When HgNi2Si in No. 123 (under 16 GPa) is calculated with DFT (LDA), the density of states within about 0.2 eV of the Fermi level is 0.330 states/eV per atom and the mean Fermi velocity is 6.544 10⁵ m/s.